DFT results

Q: What does OFR2 give for As at the Si position (As_Si) in MoIrSi (Pnma) (site fraction 1/8) (remark: doubtful: it includes the strain energy of another functional's geometry)?
A: The substitution energy is 1.20 eV.

Q: What does optPBE-vdW give for YScCuS2Te2O14 (P1) (remark: doubtful: it includes the strain energy of another functional's geometry)?
A: The formation energy is -1.93 eV per atom.

Q: What does optB86b-vdW give for ordered AlP0.5As0.5 (C2/m)?
A: The density of states within about 0.4 eV of the Fermi level is 0.205 states/eV per atom.

Q: What does DFT (LDA) give for a sheet of TaMoS4 (Pmma) (1 layer)?
A: The work function is 6.26 eV.

Q: What does DFT-r2SCAN give for the (001) surface of Hf2Sn (I4/mmm) (14.4 Å film)?
A: The surface energy is 2.81 J/m².

Q: What does DFT-HSE06 give for the (100) surface of Ga3P2As (C2/m) (11.8 Å film)?
A: The electron affinity is 3.77 eV.

Q: What does HSE12s give for the (11-20) surface of Nb2CSb (R-3m) (film 11.4 angstroms in thickness)?
A: The calculated band gap is 0.00 eV.

Task: estimate the optB88-vdW result for Sn at the Ge position (Sn_Ge) (site 3 of 3) in Sr2Pt3ZnGe4 (C222) (site fraction 1/12).
Answer: density of states within about 0.4 eV of the Fermi level 0.419 states/eV per atom

Q: What does DFT-r2SCAN give for Co at the Fe position (Co_Fe) (13-fold site) in Fe2Si (P-62m) (site fraction 1/18)?
A: The lattice constant a is 6.369 Å, the lattice constant c is 2.934 Å, the mean distance from the doped site to its 13 nearest neighbours is 2.613 Å and the change in volume per atom is -0.497 %.

Q: What does PBE0 give for LaCrP2O8 (P-3)?
A: The calculated widest gap near the Fermi level is 6.130 eV, the calculated gap between filled and empty levels is 6.130 eV and the largest spin moment on one atom is 2.584 μB.

Task: estimate the DFT (LDA) result for P at the S position (P_S) (site 5 of 8) in Sn3Pt2S8Se2 (P3m1) (site fraction 1/24).
Answer: calculated gap between filled and empty levels 0.000 eV

Q: What does r2SCAN+D3(BJ) give for Pt3S2Se2Te2 (C2/m)?
A: The lattice constant a is 12.59 Å, the lattice constant b is 3.759 Å and the lattice constant c is 8.723 Å.